aluminum boride AlB2 (space group P6/mmm), +2.25% isotropic strain within the (10-10) plane / DFT-PBEsol / lattice constant c: 3.330 angstrom / volumetric mass density: 3.054 g cm⁻³ / average distance from each atom to its closest neighbor: 1.951 angstrom / minimum distance from B to its nearest neighbors: 1.730 angstrom / longest B–neighbour distance in the first coordination sphere: 1.757 angstrom / strain along the (10-10) plane normal: -0.509 %; vs experiment: unstrained AlB2 (P6/mmm): a = 3.005, c = 3.245 Å, density 3.19 g/cm³ (298 K)
yttrium bismuth indium oxide YBiIn2O6 (space group P-3m1), +3% isotropic strain within the (0001) plane / DFT-PBEsol / strain along the (0001) plane normal: -3.583 %
ordered InP0.75As0.25 (space group Cm), +1.5% (001) biaxial strain, out-of-plane dimension fixed / HSE06@PBE / calculated Eg: 0.8 eV
SrAl4 (space group I4/mmm), +1.5% uniaxial strain along [001] / revPBE+D3(BJ) / E_strained − E_unstrained: 1.787 meV atom⁻¹ / σ_uniaxial (tensile > 0): 1.719 GPa
ordered Cd0.5Zn0.5S (space group P-4m2), 4.5 GPa / DFT-PBE / electron effective mass: 0.16 m_0
Sn3SSe2 (space group P-3m1), at 4.5 GPa / SCAN (remark: without LO-TO splitting) / ω_max(Γ): 201 cm⁻¹
BiSb3SeTe5 (space group R3m) / PBE+D3(BJ) (remark: doubtful: the gap is so narrow that the bands may be crossed or inverted) / calculated Eg: 0.1 eV
Ge2SnSe2Te (space group Imm2) / PET-OMAD-S (machine-learned potential) / mean atomic volume: 25 Å3/atom
InAgO (space group Cmme) / DFT-PBEsol / E_form: -0.3 eV atom⁻¹
tin oxide SnO2 (space group P6422) / rev-vdW-DF2 / calculated Eg: 1.7 eV; vs experiment: SnO2 (phase not stated): band gap 3.6 eV (macroscopic bulk)
intermetallic MnFePtNi (space group Pmmm), +1.6% [100] uniaxial strain / SevenNet-l3i5 (machine-learned potential) / mean atomic volume: 13 Å3/atom
niobium titanium vanadium oxide Nb2TiVO8 (space group Cm), -2.4% (001) biaxial strain, out-of-plane dimension fixed / DFT-PBEsol / net spin moment: 0.2 μ_B/atom
orthorhombic ZnGeN2 (space group Pna21), -1.5% isotropic strain within the (001) plane / DFT-PBEsol / calculated Eg: 1.9 eV; vs experiment: unstrained ZnGeN2 (Pna21): band gap 3.2 eV
CuFe7C2 (space group P4/mmm), -1.5% biaxial strain in the (001) plane / DFT-PBEsol / net spin moment: 1.3 μ_B/atom
Ba2AlTaO6 (space group P4/mmm), on the lattice of Sr2AlTaO6 / HSE06@PBE / calculated lowest direct bandgap: 3.073 eV
scandium gallium aluminum nitride ScGaAlN3 (space group P3m1) / DFT-PBEsol / calculated lowest direct bandgap: 2.558 eV